Computed values

Task: estimate the HSE06 result for Nb₂CSi(112̄0) surface (P6₃/mmc, hexagonal) (film thickness 8.0 Å).
Answer: workfunction 3.9 eV

Q: What does SG4 give for a (001) film of Pb8Te (about 10 Å thick)?
A: The workfunction is 3.7 eV.

Task: estimate the optB86b-vdW result for a (100) slab of Ti₂WB₂ (≈9-Å-thick layer with the outermost Ti substituted by Zr, indices in the ordered crystal's lattice basis).
Answer: workfunction 3.6 eV

Task: estimate the SG4 result for the (110) surface of MgRuIrSn (F-43m) (4.4 Å film).
Answer: workfunction 3.8 eV

Task: estimate the mTASK result for HfTiMoCu(110) surface (P4mm, tetragonal) (film thickness 4.6 Å).
Answer: workfunction 3.7 eV

Task: estimate the LDA result for V₄NiGa(010) surface (Cmmm, orthorhombic) (film thickness 12.4 Å).
Answer: workfunction 5.5 eV

Task: estimate the HSE06 result for Pt₃Ag₂(001) surface (I4/mmm, tetragonal) (film thickness 10.1 Å).
Answer: workfunction 4.2 eV

Task: estimate the r²SCAN result for the (110) surface of Sr3YZn4 (P4/mmm) (10.6 Å film).
Answer: workfunction 2.9 eV

Q: What does HSE12+SOC give for ZrIr₂Zn(110) surface (Fm3̄m, cubic) (film thickness 4.4 Å)?
A: The workfunction is 4.2 eV.

Task: estimate the GGA-PBEsol result for PdZn₃(100) surface (I4/mmm, tetragonal) (film thickness 7.5 Å).
Answer: workfunction 4.4 eV

Task: estimate the r2SCAN+D3(BJ)-ATM result for BaCuGa₃(100) surface (I4mm, tetragonal) (film thickness 6.6 Å).
Answer: workfunction 3.3 eV

Task: estimate the r²SCAN result for a (001) film of Mn4GeS8 (about 14 Å thick (on the ordered crystal's own axes), with Se for the outermost S) (remark: doubtful).
Answer: workfunction 4.6 eV

Task: estimate the r2SCAN+rVV10 result for a neutral antimony-site vacancy (3-fold site) in a sheet of ScBiSb₂Se₆ (20-atom supercell) (remark: doubtful).
Answer: workfunction 6.0 eV

Q: What does HSE06 give for Ca₃Ni₂Sn₄(010) surface (C2/m, monoclinic) (film thickness 9.1 Å)?
A: The workfunction is 3.9 eV.

Q: What does GGA-PBEsol give for Zr₄TiIn₃(100) surface (I4/mmm, tetragonal) (film thickness 10.8 Å)?
A: The workfunction is 3.9 eV.

Q: What does GGA-PBEsol give for a (100) slab of Y₂Au₂Pb (roughly 8 Å in thickness, outermost Au sites occupied by Cd)?
A: The workfunction is 3.6 eV.